Computed values

Pt$_{8}$Ag(0001) surface [No. 162], 13.6 Å thin film by rMS-RPBEl → work function Φ 5.60 eV